Calculated properties

| compound | system | functional | remark | result |
|---|---|---|---|---|
| bare W(110) | reaction Mo(NMe2)4 → Mo(NMe2)3* + NMe2* (Mo(NMe2)4 = tetrakis(dimethylamido)molybdenum) at a full inhibitor layer of butanethiol (bound by BuSH → C4H9* + S* + ½ H2; 2.7 per nm²), less one molecule per cell,, 1.48 nm² cell | r2SCAN+rVV10 | the inhibitors move aside, over an unknown barrier | TS bond length of the reacting Mo–N pair 2.94 Å; TS bond length of the reacting Mo–W pair 2.65 Å; TS bond length of the reacting N–W pair 2.13 Å |
| amorphous Si3N4 surface with 4.3 NH2 nm⁻² and 4.3 NH nm⁻² | reaction [C4H11N]* + MoCl5 → [C4H11N]·MoCl5 at a full inhibitor layer of butylamine (bound by BuNH2 → C4H11N*; 1.7 per nm²), less one molecule per cell,, supercell area of 1.16 nm² | r2SCAN+rVV10 | one patch of a glass that a learned potential made; the slab has a lower form | TS bond length of the reacting Mo–N pair 2.59 Å; TS bond length of the reacting N–Si pair 2.54 Å |
| a-SiO2 with a surface OH coverage of 4.1 per nm² | reaction [C2H2N3]* + Mo(CO)6 → [C2H2N3]Mo(CO)5* + CO at a full inhibitor layer of 1,2,4-triazole (bound by triazole + OH* → C2H2N3* + H2O; 3.4 per nm²), supercell area of 1.45 nm² | r2SCAN+rVV10 | an unconfirmed saddle; one patch of a glass that a learned potential made; the slab has a lower form | TS bond length of the reacting Mo–N pair 2.85 Å; TS bond length of the reacting Mo–C pair 2.76 Å |
| Mo(110) (clean surface) | reaction Mo(NtBu)2(NMe2)2 → Mo(NtBu)2(NMe2)* + NMe2* (Mo(NtBu)2(NMe2)2 = bis(tert-butylimido)bis(dimethylamido)molybdenum) at a full inhibitor layer of trimethoxy(propyl)silane (bound by Si(nPr)(OMe)3 → SiC5H13O2* + CH2O* + ½ H2; 2.0 per nm²), supercell area of 1.54 nm² | r2SCAN+rVV10 | the inhibitors move aside, over an unknown barrier | shorter reacting Mo–N bond distance at the saddle point 2.35 Å; longer of the two reacting Mo-N distances at the TS 2.91 Å |